Relaxed structures from a DFT study of these cases:
- solid Dy(hfac)3(C4H6N2)2 (C4H6N2 has SMILES Cn1ccnc1); molecular crystal, an ordered model of a disordered crystal
- gaseous Dy(hfac)3(C4H6N2)2 (C4H6N2 has SMILES Cn1ccnc1); an ordered model of a disordered crystal

They can include metastable forms, forms that only their symmetry keeps from distorting, and reference structures, such as a clean host or a free molecule. Many lattices were held, and may come from another functional.

The crystal (DyC23H15N4O6F18), relaxed in rev-vdW-DF2 with the lattice free:
{"group": "C2/c", "cell": {"a": 18.446, "b": 10.626, "c": 17.791, "beta": 111.55}, "sites": [["C", "4e", 0, 0.0881, 0.75], ["C", "8f", 0.0022, 0.1521, 0.8196], ["C", "8f", 0.007, 0.0722, 0.8937], ["C", "8f", 0.0332, 0.3569, 0.1116], ["C", "8f", 0.0686, 0.3481, 0.0563], ["C", "8f", 0.0809, 0.4585, 0.6044], ["C", "8f", 0.1453, 0.4986, 0.0047], ["C", "8f", 0.1533, 0.3592, 0.3281], ["C", "8f", 0.1768, 0.2212, 0.3519], ["C", "8f", 0.1951, 0.4241, 0.827], ["C", "8f", 0.2126, 0.4472, 0.3375], ["C", "8f", 0.2364, 0.1693, 0.1469], ["Dy", "4e", 0, 0.4455, 0.75], ["F", "8f", 0.0066, 0.0523, 0.1227], ["F", "8f", 0.0455, 0.1135, 0.5741], ["F", "8f", 0.0796, 0.083, 0.9526], ["F", "8f", 0.1306, 0.14, 0.296], ["F", "8f", 0.168, 0.1157, 0.142], ["F", "8f", 0.169, 0.194, 0.4239], ["F", "8f", 0.2269, 0.2157, 0.0719], ["F", "8f", 0.2478, 0.3046, 0.6385], ["F", "8f", 0.2498, 0.2693, 0.1979], ["H", "4e", 0, 0.0141, 0.25], ["H", "8f", 0.003, 0.2851, 0.132], ["H", "8f", 0.075, 0.2708, 0.0196], ["H", "8f", 0.0963, 0.3594, 0.6126], ["H", "8f", 0.1219, 0.4485, 0.9467], ["H", "8f", 0.1415, 0.3996, 0.4936], ["H", "8f", 0.2066, 0.4714, 0.0365], ["H", "8f", 0.227, 0.0835, 0.6423], ["N", "8f", 0.0407, 0.4787, 0.1412], ["N", "8f", 0.0989, 0.4657, 0.0526], ["O", "8f", 0.0025, 0.2694, 0.8314], ["O", "8f", 0.081, 0.3798, 0.3062], ["O", "8f", 0.1286, 0.3728, 0.803]]}

A free molecule (23 C, 1 Dy, 18 F, 15 H, 4 N and 6 O atoms), relaxed in rev-vdW-DF2:
67
pbc="F F F"
H -2.216 -4.091 -1.391
H 1.953 2.412 3.722
H 0.411 2.852 -4.008
H 2.844 -4.863 0.461
H -3.271 1.456 4.359
H 1.348 -2.837 1.651
H -1.834 -0.505 2.999
H 2.083 -1.807 -2.368
H -1.878 3.009 0.676
H 2.955 -5.283 -2.411
H 3.389 -3.737 -3.196
H 4.457 -4.425 -1.937
H -2.991 4.286 3.845
H -4.47 3.763 2.978
H -3.152 4.584 2.091
F -1.255 -4.122 2.205
F -3.288 -3.317 1.995
F -2.637 -5.003 0.745
F -2.131 -3.826 -3.744
F -0.463 -2.48 -4.228
F -2.519 -1.703 -4.153
F 0.568 -0.819 4.753
F 2.152 0.622 5.244
F 2.635 -1.199 4.113
F 2.147 4.566 2.764
F 0.568 4.716 1.242
F 2.648 4.349 0.636
F -3.019 2.849 -3.054
F -2.133 4.223 -1.586
F -1.458 4.263 -3.676
F 3.676 1.532 -3.242
F 2.641 -0.137 -4.228
F 2.358 1.917 -4.955
O -1.277 -1.736 0.778
O -0.972 -1.038 -1.901
O 1.003 -0.3 2.028
O 1.084 2.043 0.523
O -1.097 1.709 -1.262
O 1.419 0.519 -1.849
C -1.809 -3.129 -1.093
C 1.611 1.864 2.849
C 0.321 2.227 -3.124
C 2.455 -3.932 0.063
C -2.764 1.475 3.401
C 1.718 -2.926 0.635
C -2.054 0.52 2.719
C 2.067 -2.351 -1.428
C -2.046 2.305 1.486
C -1.721 -2.804 0.267
C -1.45 -2.194 -2.076
C 1.408 0.48 2.937
C 1.445 2.534 1.628
C -0.802 2.368 -2.298
C 1.329 1.297 -2.841
N 2.668 -3.552 -1.249
N -2.75 2.604 2.604
N 1.481 -1.941 -0.305
N -1.609 1.048 1.522
C -2.232 -3.828 1.302
C -1.651 -2.564 -3.56
C 1.699 -0.224 4.278
C 1.717 4.052 1.577
C -1.853 3.436 -2.67
C 2.505 1.167 -3.831
C 3.412 -4.296 -2.253
C -3.38 3.882 2.901
Dy 0.005 0.037 -0.061

A free molecule (23 C, 1 Dy, 18 F, 15 H, 4 N and 6 O atoms), relaxed in rev-vdW-DF2:
67
pbc="F F F"
H -2.162 -4.131 -1.359
H 1.867 2.385 3.755
H 0.431 2.966 -3.941
H 2.678 -4.963 0.304
H -3.151 1.495 4.406
H 1.365 -2.869 1.589
H -1.819 -0.505 2.997
H 2.028 -1.798 -2.43
H -1.84 3.012 0.679
H 2.636 -5.324 -2.573
H 3.145 -3.799 -3.353
H 4.22 -4.591 -2.162
H -2.768 4.326 3.873
H -4.311 3.853 3.092
H -3.014 4.62 2.128
F -1.25 -4.162 2.168
F -3.216 -3.181 2.092
F -2.799 -4.907 0.798
F -2.005 -3.933 -3.721
F -0.158 -2.787 -4.057
F -2.117 -1.82 -4.31
F 0.56 -0.884 4.722
F 2.127 0.566 5.24
F 2.633 -1.23 4.078
F 2.031 4.559 2.838
F 0.373 4.672 1.399
F 2.44 4.45 0.684
F -2.117 4.249 -1.56
F -1.528 4.252 -3.676
F -3.064 2.852 -2.968
F 3.709 1.673 -3.093
F 2.736 0.07 -4.241
F 2.458 2.168 -4.83
O -1.276 -1.716 0.765
O -0.924 -1.084 -1.924
O 1.022 -0.32 1.998
O 1.058 2.055 0.535
O -1.121 1.681 -1.283
O 1.43 0.565 -1.853
C -1.767 -3.158 -1.079
C 1.555 1.843 2.867
C 0.331 2.303 -3.086
C 2.343 -3.997 -0.059
C -2.677 1.501 3.43
C 1.696 -2.958 0.56
C -2.018 0.527 2.724
C 2.014 -2.358 -1.5
C -2.002 2.311 1.491
C -1.721 -2.792 0.273
C -1.366 -2.257 -2.077
C 1.392 0.452 2.926
C 1.383 2.533 1.658
C -0.819 2.382 -2.29
C 1.354 1.388 -2.809
N 2.538 -3.601 -1.369
N -2.658 2.63 2.632
N 1.492 -1.938 -0.35
N -1.597 1.043 1.513
C -2.257 -3.777 1.331
C -1.43 -2.709 -3.551
C 1.686 -0.269 4.258
C 1.575 4.064 1.653
C -1.883 3.443 -2.642
C 2.57 1.339 -3.758
C 3.174 -4.377 -2.422
C -3.224 3.931 2.955
Dy 0.013 0.037 -0.082
